Calculated properties

Compound & Case & Method & Remark & Result \\
\hline
4H-SiC (P63mc) with Zn on 2.78% of the C sites (1.3×10²¹ cm⁻³) & periodic array of neutral dopants, site beside 4 Si (hexagonal), at the undoped r2SCAN lattice, site symmetry 3m, no spin-orbit coupling & HSE06 on r2SCAN geometries & not checked against measurements; another form is close in energy, and other methods may prefer it; other states lie between the host-like edges & calculated ΔEg on doping (host-like band edges) 0.221 eV; calculated occupied–unoccupied gap of the doped cell on the sampled k-grid 0.263 eV \\
selenium-doped GaAlAs2 (P-4m2) containing 6.8×10²⁰ cm⁻³ of substitutional Se_As (3.12% of that sublattice) & ordered alloy, periodic dopants in charge state q = 0, undoped lattice parameters from r2SCAN, w/o SOC & r2SCAN & the same calculation in HSE06 missed its lab check & calculated ΔEg on doping (host-like band edges) -0.001 eV \\
rutile-phase GeO2 (space group P42/mnm) with 2.08% of the Ge atoms replaced by Sb (7.5×10²⁰ cm⁻³) & neutral dopants in a periodic supercell, undoped r2SCAN lattice parameters, without SOC & LAK on r2SCAN geometries & the same calculation in HSE06 missed its lab check & calculated ΔEg on doping (host-like band edges) -0.032 eV \\
carbon-doped InAlP2 (P-4m2) containing 6.8×10²⁰ cm⁻³ of substitutional C_In (6.25% of that sublattice) & ordered alloy, neutral dopant supercell, cell not relaxed after doping (undoped r2SCAN lattice), m site, no spin-orbit & r2SCAN & not checked against measurements; another form is close in energy, and other methods may prefer it; other states lie between the host-like edges & calculated ΔEg on doping (host-like band edges) 0.053 eV \\